According to r2SCAN+rVV10//rev-vdW-DF2, adsorbed RhCl3 on Rh(111) with preadsorbed CO at 9.9 per nm² (1.01 nm² cell) (remark: the same calculation in rev-vdW-DF2 missed its lab check on clean surfaces; the slab's lower magnetic state isn't used) has an adsorption energy ΔE_ads (exothermic negative) of -2.46 eV. According to r2SCAN+rVV10//rev-vdW-DF2, O3 adsorbed on Ru(10-15) precovered with 1.8 (EtCp) per nm² (1.69 nm² cell) (remark: the same calculation in rev-vdW-DF2 missed its lab check on clean surfaces; includes a transfer of charge that depends on the cell, and is probably overstated; an adsorbed state may be short-lived; only a state on top of the layer, and a chemisorbed one may have been missed; it may split as it lands) has an adsorption energy ΔE_ads (exothermic negative) of -1.26 eV. At the RPBE//rev-vdW-DF2 level, SiH4 adsorbed on Ir(211) precovered with 1.6 hfac per nm² (1.82 nm² cell, hfac: hexafluoroacetylacetonate) (remark: the same calculation in rev-vdW-DF2 missed its lab check on clean surfaces; it may split as it lands) shows an adsorption energy ΔE_ads (exothermic negative) of 0.13 eV. At the RPBE-D3//r2SCAN+rVV10 level, Ru(EtCp)2 adsorbed on bare GaN(10-10) (coverage 0.55 per nm², intact) (remark: not checked against measurements; partly dissociated, with a bond stretched by over 18%) shows an adsorbate binding energy Eb (more negative = stronger binding) of -1.85 eV. At the rev-vdW-DF2 level, adsorbed CH3CH2I on Mo(110) with preadsorbed N(CH3)2 at 4.5 per nm² (1.12 nm² cell) (remark: this method missed its lab check on clean surfaces; the program warned about an electronic state; the layer rearranges into a higher form than its reference, and a lower one may exist) shows an adsorption energy ΔE_ads (exothermic negative) of -0.60 eV and a ΔΔE_ads vs. clean surface (positive = weaker binding) of 0.81 eV. According to RPBE//rev-vdW-DF2, Al(Me-amd)(CH3)2 adsorbed on Al/Cu-terminated θ-CuAl2(101) (Me-amd: N,N'-dimethylacetamidinate) (remark: the same calculation in rev-vdW-DF2 missed its lab check) has an adsorption energy ΔE_ads (exothermic negative) of 0.14 eV and a ΔE_form (ref. Al(s), CH4(g), NH3(g), H2(g)) of 5.78 eV. At the ωB97M-V//r2SCAN+rVV10 level, CO adsorbed on hydroxylated α-Al2O3(0001), with 5.1 terminal OH and 5.1 bridging OH per nm² (coverage 0.73 per nm², intact) (remark: not checked against measurements) shows an adsorbate binding energy Eb (more negative = stronger binding) of -0.24 eV. According to optB88-vdW//rev-vdW-DF2, extra Cl atom on NiAl(110) (Al/Ni termination) at a pre-existing Cl coverage of 7.5 nm⁻² (0.94 nm² cell) (remark: the same calculation in rev-vdW-DF2 missed its lab check on clean surfaces) has an adsorption energy ΔE_ads (exothermic negative) of -3.60 eV and a ΔΔE_ads vs. clean surface (positive = weaker binding) of -0.31 eV.